Calculated properties

Compound; Symmetry; Case; Functional; Result
ilmenite-type zinc tin trioxide; R-3; -; MACE-MPA-0 (machine-learned potential); "shear modulus (VRH average) 38.25 GPa; Young's modulus E in the Hill approximation 105.8 GPa; elastic tensor component C11 265.6 GPa; elastic tensor component C12 136.2 GPa; elastic tensor component C13 89.18 GPa; elastic tensor component C33 217.5 GPa"
C2 N2 Nb1 W3; Pmm2; -; PET-OMat-S (machine-learned potential); "shear modulus (VRH average) 234.8 GPa; Young's modulus E in the Hill approximation 575.8 GPa; Poisson's ratio (Hill) 0.226; polycrystalline longitudinal elastic wave velocity v_l 7.002 km s⁻¹; transverse elastic wave velocity in the polycrystal 4.165 km s⁻¹; Debye temperature from elastic constants 623.4 K"
Ge8 Si5 Sn3; Cm; Cm order with 50% unlike pairs; GFN1-xTB (tight binding); "shear modulus (VRH average) 32.35 GPa; Young's modulus E in the Hill approximation 84.54 GPa; Poisson's ratio (Hill) 0.306; H_V (empirical estimate) 4.886 GPa; polycrystalline longitudinal elastic wave velocity v_l 5.057 km s⁻¹; transverse elastic wave velocity in the polycrystal 2.671 km s⁻¹"
In2 La1 Sn1; P4/mmm; -; PET-MAD-S 1.6 (machine-learned potential); "shear modulus (VRH average) 25.49 GPa; Young's modulus E in the Hill approximation 63.69 GPa; elastic tensor component C11 74.24 GPa; elastic tensor component C12 34.57 GPa; elastic tensor component C13 25.95 GPa; elastic tensor component C33 62.55 GPa"
Pb4 Se3 Sn1 Te2; Cm; -; PET-OMAD-S (machine-learned potential); "shear modulus (VRH average) 19.76 GPa; Young's modulus E in the Hill approximation 51.77 GPa; Poisson's ratio (Hill) 0.310; polycrystalline longitudinal elastic wave velocity v_l 2.995 km s⁻¹; transverse elastic wave velocity in the polycrystal 1.573 km s⁻¹; Debye temperature from elastic constants 168.7 K"
Cs2 Nb1 O6 Ta1; Fm-3m; -; DFT-PBE; "shear modulus (VRH average) 114.3 GPa; Young's modulus E in the Hill approximation 280.1 GPa; elastic tensor component C11 326.2 GPa; elastic tensor component C12 91.46 GPa; elastic tensor component C44 112.4 GPa"
Si4GeSn3; P2; -; PET-MAD-S 1.6 (machine-learned potential); "shear modulus (VRH average) 34.76 GPa; Young's modulus E in the Hill approximation 87.94 GPa; Poisson's ratio (Hill) 0.265; H_V (empirical estimate) 5.249 GPa; polycrystalline longitudinal elastic wave velocity v_l 4.974 km s⁻¹; transverse elastic wave velocity in the polycrystal 2.813 km s⁻¹"
Lu4 P1 Sb3; Pm-3m; -; PET-MAD-S 1.6 (machine-learned potential); "shear modulus (VRH average) 55.64 GPa; Young's modulus E in the Hill approximation 132.9 GPa; elastic tensor component C11 183.7 GPa; elastic tensor component C12 16.90 GPa; elastic tensor component C44 42.21 GPa; Poisson's ratio (Hill) 0.194"